Computed values

| formula | space group | system | functional | remark | a_iso(⁹¹Zr) [MHz] |
|---|---|---|---|---|---|
| monoclinic ZrO2 | - | (N_O–Sr_Zr) defect complex, charge +2, spin 1/2, on the O site with 3 Zr at a mean 2.09 Å, about C1 symmetry, nucleus: Zr with 7 O at 2.01 to 2.35 Å, 3.15 Å from the atom with the most spin | HSE06 hybrid DFT | the isotropic part is numerically unsure by about 3 MHz; the isotropic part lacks core polarization | -13.9 |
| ordered Hf0.5Zr0.5O2 | Pc | (Y_Zr–Va_O) defect complex, polar orthorhombic phase, Hf and Zr in alternate (001) planes, charge 0, spin 1/2, on the O site with 1 Hf and 2 Zr at a mean 2.11 Å, about C1 symmetry, nucleus: Zr with 6 O at 2.01 to 2.25 Å, 3.59 Å from the atom with the most spin | HSE06 hybrid DFT | the isotropic part is numerically unsure by about 3 MHz; the isotropic part lacks core polarization | -40.1 |